Calculated properties

r²SCAN+rVV10 gives a surface Mo atom (bonded to O and 10 Mo, and to N of the adsorbate; 1.1 Å below the adsorbate-free surface's top heavy atom) beside intact adsorbed benzotriazole on Mo(110)-(2×1) with 0.5 ML of O in threefold hollow sites (coverage 0.89 × 10¹⁴ cm⁻²) a length of the Mo–O bond of 2.16 Å, a length of the shortest molybdenum–molybdenum bond of 2.59 Å, a max. Mo-Mo bond distance of 3.23 Å and an interatomic distance of the Mo-N bond (substrate to adsorbate) of 2.11 Å.
ωB97M-V/SMD//B3LYP-D4 with no outer waters and a literature proton hydration energy predicts that the aqueous half-reaction [Ru(HO2)(H2O)5]³⁺ + e⁻ ⇌ [Ru(HO2)(H2O)5]²⁺ (ligand, in any protonation state: peroxide) (remark: this method missed its lab check; the method's mean absolute error on like measurements is 0.49 V; a structure keeps a stray imaginary mode; a ligand is largely a radical, so the oxidation state is only formal) has an E° vs SHE of 2.19 V.